DFT results

We ran HSE06 + transition-state theory with r2SCAN prefactors on an O vacancy in amorphous InGaZnO4 of low density (5.53 g/cm³) (168-atom sample no. 7) (remark: a learned potential made the glass; not checked against measurements) and found that its activation energy of the defect's diffusivity (charge +2, 100 to 400 °C) is 1.69 eV and its log10 of the diffusivity's Arrhenius prefactor in cm²/s (charge +2, 100 to 400 °C) is -0.7.